Simulation summary

Q: What does r²SCAN give for the stillwellite-type BaBPO₅(101̄0) surface (top layer a half layer of O, then a half layer of O and BaP, from the bulk band edges)?
A: The ionization energy is 7.2 eV.

Q: What does HSE06 give for the Cs₃B₆H₁₂Se₄Br(101̄0) surface (space group P6₃mc) (top layer a half layer of H₂Br₂, then 2 H, from the bulk band edges)?
A: The ionization energy is 6.8 eV.